## methylated amorphous SiO2 (a model of SiOCH), with 2.8 Si-CH3 and 1.4 OH per nm², reaction Mo(MeCp)(CO)2(NO) → Mo(MeCp)(CO)(NO)* + CO (Mo(MeCp)(CO)2(NO) = dicarbonyl(methylcyclopentadienyl)(nitrosyl)molybdenum), 1.45 nm² cell, gas at 10 Pa
transition-state theory on rev-vdW-DF2//r2SCAN+rVV10 results
remark: this method missed its lab check on sticking probabilities; from a constrained structure, not a true saddle; one patch of a glass that a learned potential made; the slab may have a lower form; with estimated vibrations
log10 of the net rate per site in s⁻¹, ignoring competing reactions (150 °C): -14.7
log10 of the net rate per site in s⁻¹, ignoring competing reactions (250 °C): -12.2
log10 of the net rate per site in s⁻¹, ignoring competing reactions (350 °C): -10.6
log10 of the net rate per site in s⁻¹, ignoring competing reactions (450 °C): -9.3